Computed values

## tetragonal niobium nitride Nb4N3 in I4/mmm, Sc in solid solution, chemical-potential range limited by precipitation of the pure elements or by vacancies forming spontaneously, without other compounds as competing phases
optB86b-vdW on r2SCAN geometries results
remark: the same calculation in r2SCAN missed its lab check
equilibrium Ea for Nb-vacancy-assisted diffusion from the ground-state site, Nb-rich: 5.70 eV
equilibrium activation energy for diffusion by the Nb vacancy mechanism, relative to its most stable site (N-rich limit): 3.69 eV

## hexagonal niobium disilicide (NbSi2) in P6_222, Ag in solid solution, chemical-potential range limited by precipitation of the pure elements or by vacancies forming spontaneously, without other compounds as competing phases
RPBE on r2SCAN geometries results
remark: the same calculation in r2SCAN missed its lab check; this route is in doubt
equilibrium Ea for Nb-vacancy-assisted diffusion from the ground-state site, Nb-rich: 10.33 eV
equilibrium activation energy for diffusion by the Nb vacancy mechanism, relative to its most stable site (Si-rich limit): 6.39 eV